Simulation summary

MACE-MPA-0 (machine-learned potential) run on monoclinic Pt3PdGe2Si2 in Pm, monoclinic finished: ΔEf = -0.57 eV per atom
SevenNet-0 (machine-learned potential) run on cubic LiMn2S4 in Fd-3m, cubic finished: ΔEf = -0.74 eV per atom
DFT-PBE run on tetragonal Ge2ZrSiO6 in P4/mmm, tetragonal (remark: doubtful: it includes the strain energy of another functional's geometry) finished: ΔEf = -1.97 eV per atom
PET-OMAD-S (machine-learned potential) run on rhombohedral Zr3Mo3Si2 in R32, rhombohedral finished: ΔEf = -0.36 eV per atom
DFT-r2SCAN run on tetragonal ordered Ga0.75Al0.25Sb0.5As0.5 in P-4m2, tetragonal (remark: doubtful: it includes the strain energy of another functional's geometry) finished: ΔEf = -0.31 eV per atom
AM05 run on ordered CuSe0.5Te0.5, sheet finished: ΔEf = -0.04 eV per atom
DFT-PBE run on HfTi2Fe in P4/mmm (remark: doubtful: it includes the strain energy of another functional's geometry) finished: ΔEf = -0.08 eV per atom
DFT (LDA) run on Sn5SbAs6 in Cm (remark: doubtful: it includes the strain energy of another functional's geometry) finished: ΔEf = 0.00 eV per atom
PET-OMat-S (machine-learned potential) run on monoclinic HfWTa2Si4 in Pm, monoclinic finished: ΔEf = -0.41 eV per atom
DFT-PBE run on rhombohedral ScSb5O12 in R-3m, rhombohedral (remark: doubtful: it includes the strain energy of another functional's geometry) finished: ΔEf = -1.32 eV per atom
PET-OMat-S (machine-learned potential) run on tetragonal WGeSi in I4mm, tetragonal finished: ΔEf = -0.10 eV per atom
DFT-PBE run on Dy4Ni9Si4P in R-3m finished: ΔEf = -0.72 eV per atom
DFT-PBEsol run on tetragonal CoIrCuAl in I-4m2, tetragonal finished: ΔEf = -0.19 eV per atom
DFT-PBEsol run on orthorhombic ZnNiB in Pmn21, orthorhombic finished: ΔEf = 0.01 eV per atom
LAK run on cubic PbTiO3 in Pm-3m, started as Pmmm (remark: doubtful: it includes the strain energy of another functional's geometry) finished: ΔEf = -2.63 eV per atom; vs experiment: PbTiO3 (macedonite, P4mm): formation enthalpy -1198.7 kJ/mol (298.15 K)
PET-OMAD-S+D3(BJ) (machine-learned potential) run on Ga4NPAs2 in Ama2 finished: ΔEf = -0.30 eV per atom